## spinel MgCo₂O₄
r²SCAN+U+rVV10 results
shear modulus: 85 GPa
Young's modulus: 225 GPa